crystal, case, method, remark, result
"slab model of the monoclinic HfO2 (010) surface (P21/c, free-standing, 7 cation layers)", bare surfaces, r2SCAN+rVV10, not checked against measurements, average cation Bader charge in cation layer 1 from the surface (averaged over both surfaces) 2.61 e; average cation Bader charge in cation layer 2 from the surface (averaged over both surfaces) 2.64 e; average cation Bader charge in cation layer 3 from the surface (averaged over both surfaces) 2.65 e; average cation Bader charge in cation layer 4 from the surface (averaged over both surfaces) 2.65 e
a free-standing (101) film of 8 cation layers cut from polar orthorhombic (Pca21) ZrO2, "polar axis c, at -3% biaxial strain, bare, faces named by its polarization as cut", r2SCAN+rVV10, "not checked against measurements; the film left that phase as it relaxed, and what it became depends on the search", "average Bader charge on the cations of cation plane 1, counting from the surface with positive polarization charge 2.61 e; average Bader charge on the cations of cation plane 2, counting from the surface with positive polarization charge 2.66 e; average Bader charge on the cations of cation plane 3, counting from the surface with positive polarization charge 2.68 e; average Bader charge on the cations of cation plane 4, counting from the surface with positive polarization charge 2.68 e; average Bader charge on the cations of cation plane 5, counting from the surface with positive polarization charge 2.68 e; average Bader charge on the cations of cation plane 6, counting from the surface with positive polarization charge 2.68 e"
vacuum-separated Hf0.5Zr0.5O2 (101) slab containing 6 cation planes and constructed from the non-centrosymmetric orthorhombic structure (space group Pca2_1), "polarization along c, alternating Hf and Zr planes, 1×2 supercell, 1 O²⁻ moved from the negative to the positive surface per 74 Å² cell", r2SCAN+rVV10, not checked against measurements, "average Bader charge on the cations of cation plane 1, counting from the surface with positive polarization charge 2.57 e; average Bader charge on the cations of cation plane 2, counting from the surface with positive polarization charge 2.65 e; average Bader charge on the cations of cation plane 3, counting from the surface with positive polarization charge 2.66 e; average Bader charge on the cations of cation plane 4, counting from the surface with positive polarization charge 2.67 e; average Bader charge on the cations of cation plane 5, counting from the surface with positive polarization charge 2.66 e; average Bader charge on the cations of cation plane 6, counting from the surface with positive polarization charge 2.59 e"